Calculated properties

## RbInTe$_2$ (rubidium indium telluride) (I4/mcm, No. 140)
DFT-r2SCAN results
volume: 37 Å^3/atom

## ZrAl$_{31}$Bi$_{16}$Sb$_{16}$ (zirconium aluminum bismuth antimonide) (C2, No. 5)
r²SCAN+rVV10 results
volume: 31 Å^3/atom

## Ca$_8$WMo$_{15}$O$_{32}$ (calcium tungsten molybdenum oxide) (C2, No. 5)
r²SCAN+U results
volume: 14 Å^3/atom

## AgIrS$_2$ (silver iridium sulfide) (P2$_1$/m, No. 11)
r²SCAN+rVV10 results
volume: 19 Å^3/atom

## Zr$_3$Ge (zirconium germanide) (I-4, No. 82)
DFT-r2SCAN results
volume: 21 Å^3/atom

## Y$_2$RhSi$_2$ (yttrium rhodium silicide) (C2/m, No. 12)
r²SCAN+rVV10 results
volume: 19 Å^3/atom

## intermetallic Pt$_6$ZnIn (P4/mmm, No. 123)
DFT-r2SCAN results
volume: 15 Å^3/atom

## Ta2Al4C5 (R-3m)
DFT-PBEsol results
volume: 11 Å^3/atom